First-principles data

Cu4SSeTe2 [P3m1] by MACE-MPA-0 (machine-learned potential) -> lowest zone-center optical phonon frequency (negative if imaginary) 32.46 cm⁻¹
PdNiSi [P4/nmm], using the PdNiGe cell parameters by r2SCAN -> e-ph resistivity at room temperature (I ∥ ab) 12.88 μΩ·cm, phonon resistivity ρph parallel to c at room temperature 13.34 μΩ·cm, total EPC strength λ 0.146, electronic MFP λe (T = 300 K) 22.93 nm
BeHg3Te4 [P3m1] by SevenNet-0 (machine-learned potential) -> Hill-averaged shear modulus GH 9.44 GPa, Hill-averaged Young's modulus 26.21 GPa, single-crystal elastic constant C11 48.81 GPa, single-crystal elastic constant C12 33.61 GPa, single-crystal elastic constant C13 28.41 GPa, single-crystal elastic constant C33 76.64 GPa
La4SiSeS2 [P2/m] by r2SCAN -> avg. NN distance at the La site (6 neighbors) 3.025 Å